First-principles data

formula	system	functional	remark	result
Bi substituted at the W position in non-crystalline W₄N	mean over sites	PBEsol on r2SCAN geometries	not checked against measurements; a learned potential made the glass; only 2 sites gave a value; sites were chosen for an easy hop of the host's atom	binding energy to a neighbouring W vacancy (positive if they attract) 1.43 eV
Mg on W's site in amorphous W50Si20N30	mean over sites	PBEsol on r2SCAN geometries	not checked against measurements; a learned potential made the glass; only 2 sites gave a value; sites were chosen for an easy hop of the host's atom	binding energy to a neighbouring W vacancy (positive if they attract) 0.31 eV; activation energy of the vacancy hop relative to W's own (barrier difference less binding) -1.94 eV